Task: estimate the LC-ωPBE-D3(BJ)/SMD//B3LYP-D4 with no outer waters result for the aqueous conversion of [Cd(C6H4O2)2(H2O)2]²⁻ (distorted trigonal bipyramidal, singlet, ligand bound by 3 phenolic O) to [Cd(C6H4O2)2]²⁻ (tetrahedral, singlet, ligand bound by 4 phenolic O) (balanced by liquid water; ligand, in any protonation state: catecholate) (remark: not checked against measurements).
Answer: standard Gibbs energy change at 25 °C -35.3 kJ/mol

Q: What does PBE0-D3(BJ)/SMD//B3LYP-D4 give for the aqueous cleavage of the Si-Sb bond of SiH2(OH)-SbH2 (a cluster model of antimony-doped silicon) by F⁻ with NH4⁺ (3 more waters included explicitly, 1 mol dm⁻³ etchant with its components already associated, proceeds associatively) (remark: this method missed its lab check; the vibrations don't confirm a saddle)?
A: The Gibbs energy of the first transition state relative to the separated reactants (Si-F forms, 25 °C) is 41.6 kJ/mol.

Q: What does HISS give for Ag on Zn's site in zinc-blende ZnS [F-43m] (net spin 2 μB at charge +1 and 1 μB at charge 0) (remark: such values missed their lab check)?
A: The vertical emission energy if radiative (electron capture at charge +1) is 3.58 eV and the vertical photoionization energy (hole release from charge +1) is 0.34 eV.

Task: estimate the DFT (r2SCAN) result for the vacancy–phosphorus complex (V_W–P_Se) in 2H-WSe2 (2H polytype, at the measured lattice, charge -2, C1 but nearly Cs symmetry, atom: the defect's P, with 1 Se and 2 W as neighbours) (remark: the ground state's spin is unsure; may depend on the cell's size and k-points).
Answer: on-site force constant (stiffest axis, with all other atoms held) 15.6 eV/Å², on-site force constant (middle axis, with all other atoms held) 10.4 eV/Å² and on-site force constant (softest axis, with all other atoms held) 3.52 eV/Å²

Task: estimate the r2SCAN on HSE06 geometries result for the zinc–gallium complex (Zn_Ga–Ga_As) in GaAs (charge 0, spin 1/2, about Cs symmetry, nucleus: As with 4 Ga at 2.45 to 2.46 Å, 8.03 Å from the atom with the most spin, mean of 2 alike) (remark: probably depends on the cell's size; the isotropic part lacks core polarization; in a test radical the isotropic part was over 25% off the all-electron value).
Answer: isotropic ⁷⁵As hyperfine coupling a 11.2 MHz and axial ⁷⁵As hyperfine coupling b (A∥ = a + 2b) 9.00 MHz

Task: estimate the r2SCAN + T-matrix and Boltzmann transport result for substitutional silver on the aluminum site in AlN (charge state +1, 3 unpaired electrons, free-carrier scattering neglected, defect concentration 1 × 10²⁰ cm⁻³) (remark: this method missed its lab check on dopants that give free carriers; the defect's scattering is probably a little low; leaves out scattering by the defect's spin or reorientation).
Answer: mean phonon-defect scattering rate from the force-constant change alone (2 THz) 0.58 ns⁻¹, mean phonon-defect scattering rate from the force-constant change alone (3 THz) 3.5 ns⁻¹, mean phonon-defect scattering rate from the force-constant change alone (4 THz) 16 ns⁻¹, mean phonon-defect scattering rate from the force-constant change alone (6 THz) 200 ns⁻¹, mean phonon-defect scattering rate from the force-constant change alone (8 THz) 110 ns⁻¹ and mean phonon-defect scattering rate from the force-constant change alone (12 THz) 110 ns⁻¹

Q: What does DFT (LDA) give for a bilayer of MoSiGeN4 (N-Ge-N-Mo-N-Si-N from the bottom) on MoSi2N4 in AbBcBbA CaAbAaC stacking (stacking order: bottom → top, anions: uppercase, in-plane lattices: strained to match) (remark: not checked against measurements)?
A: The valence band maximum relative to the vacuum above is -4.986 eV and the conduction band minimum relative to the vacuum above is -3.921 eV.

Task: estimate the hybrid DFT (HSE06) result for an N dangling bond (backed by three Ga) with added F near the interface of Si3N4 on the polar faces of Al0.25Ga0.75N (1.0 Å into the Al0.25Ga0.75N from interface 2, the N face, (000-1), of Al0.25Ga0.75N against Si3N4) (remark: one site in one model; shallow levels aren't counted; a lower structure may be missing; the passivant doesn't stay bonded at the defect; the defect moves or rebonds away from this site; a nearby site is lower; a lower state of another sort isn't counted; its depth differs with its charge).
Answer: stable charge with the Fermi level at the VBM of Al0.25Ga0.75N 0.00 e and stable charge with the Fermi level at the CBM of Al0.25Ga0.75N -2 e

Task: estimate the r2SCAN ΔSCF result for a Zr atom (bonded to 8 O at 2.10 to 2.53 Å; bonded to the added O; 2.9 Å into the monoclinic ZrO2(010) from the electrode's outer plane) at interstitial O (2.5 Å into the monoclinic ZrO2(010) from the electrode's outer plane) in a stack of monoclinic ZrO2(010) between TiN(001) electrodes with 5.5 more O per nm² (remark: atoms' shifts narrowly missed their lab check; one small model of the interface; includes a wider rearrangement of the stack; atoms move off their sites; a final state screened by an electron from the metal, up to 1 eV under the poorly screened one; the oxide's binding energies are probably too high).
Answer: difference of the Zr 3d binding energy from that of gaseous ZrF4 (the solid's counted from the Fermi level, and the gas's from the vacuum level) -8.78 eV

Task: estimate the r2SCAN+rVV10//rev-vdW-DF2 result for the reaction 2 Ni(tmeda)Cl2(g) + 7 Al(C2H5)3(g) → Ni2Al3(s) + 4 Al(C2H5)2Cl(g) + 2 tmeda(g) + 13 C2H4(g) + 13/2 H2(g) (tmeda: tetramethylethylenediamine) (remark: this method missed its lab check, putting depositions too far uphill).
Answer: electronic reaction energy 7.57 eV, reaction free energy with each gas at 1 bar (200 °C) -4.94 eV, reaction free energy with each gas at 1 bar (300 °C) -7.12 eV and reaction free energy with each gas at 1 bar (400 °C) -9.29 eV

Q: What does DFT (r2SCAN) give for a Ga atom (bonded to 5 O; 3.77 Å from the defect) at an O vacancy holding one H (charge +1; as H on metal; the missing O was bonded to 1 In and 2 Ga; nearest metals Ga at 1.8 Å, In at 2.2 Å, Ga at 2.5 Å, Ga at 3.4 Å and Ga at 3.8 Å) in a-In–Ga–Zn–O with cation ratio In:Ga:Zn = 2:3:1 (remark: not checked against measurements; a learned potential made the glass; without the cell's charged background, about 0.2 eV higher per unit of positive charge; with the core hole its sign may differ)?
A: The initial-state Ga 1s binding-energy shift (relative to its element's mean in the defect-free film) is -0.37 eV and the initial-state Ga 1s binding-energy shift (relative to the same atom without the defect) is 0.03 eV.

Q: What does DFT (r2SCAN) give for an O atom (bonded to 1 In and 2 Zn; 2.75 Å from the defect) at interstitial H (charge +1; as a hydroxyl; nearest metals Zn at 2.3 Å, Zn at 2.3 Å, Zn at 2.6 Å, In at 2.6 Å and In at 2.8 Å) in a-InZnO (In:Zn = 1:1) (remark: not checked against measurements; a learned potential made the glass; without the cell's charged background, about 0.2 eV higher per unit of positive charge; with the core hole its sign may differ)?
A: The initial-state O 1s binding-energy shift (relative to its element's mean in the defect-free film) is -0.08 eV and the initial-state O 1s binding-energy shift (relative to the same atom without the defect) is -0.17 eV.

Task: estimate the hybrid DFT (HSE06) result for Mg on Hf's site next to W on Hf's site in monoclinic HfO2 [P21/c] (in its lowest form at each charge) (remark: not checked against measurements).
Answer: change in formation energy at a hydrostatic volume change of -1.5% (charge 0) -123 meV, change in formation energy at a hydrostatic volume change of +1.5% (charge 0) 109 meV, change in formation energy at -2% biaxial strain in the (001) plane (charge 0) -283 meV, change in formation energy at +2% biaxial strain in the (001) plane (charge 0) 157 meV, change in formation energy at -1% strain under uniaxial stress along [100] (charge 0) -30 meV and change in formation energy at +1% strain under uniaxial stress along [100] (charge 0) 27 meV

Task: estimate the LC-ωPBE-D3(BJ)/SMD//B3LYP-D4 result for HF-mediated aqueous Si-O bond scission in SiH(CH3)2-OSiH3, modelling a silylated oxide or a low-k film (associative pathway, 3 additional explicit waters, etchant concentration 1 mol/L) (remark: this method missed its lab check; in ωB97M-V/SMD it lies below a neighboring minimum, so is no barrier from that side).
Answer: Gibbs energy of the first transition state relative to the separated reactants (Si-F forms and 2 H transfers, 25 °C) 81.0 kJ/mol

Q: What does DFT (r2SCAN) give for a Zn atom (bonded to 5 O; 3.20 Å from the defect) at interstitial H (charge -1; as H on metal; nearest metals Zn at 1.6 Å, Zn at 1.8 Å, Zn at 3.0 Å, Zn at 3.0 Å and Zn at 3.2 Å) in amorphous Ga-Zn oxide (Ga:Zn = 1:5) (remark: not checked against measurements; a learned potential made the glass; usually not the lowest form at this charge; without the cell's charged background, about 0.2 eV higher per unit of positive charge; with the core hole its sign may differ)?
A: The initial-state Zn 1s binding-energy shift (relative to its element's mean in the defect-free film) is -0.20 eV and the initial-state Zn 1s binding-energy shift (relative to the same atom without the defect) is -0.08 eV.

Q: What does HISS give for the sulfur–boron complex (S_Si–B_Si) in Si (total magnetization (μB): 0 for q = +1, 1 for q = 0) (remark: such values missed their lab check)?
A: The vertical emission energy if radiative (electron capture at charge +1) is 0.25 eV, the vertical photoionization energy (electron release from charge 0) is 0.38 eV, the vertical emission energy if radiative (hole capture at charge 0) is 1.04 eV and the vertical photoionization energy (hole release from charge +1) is 1.17 eV.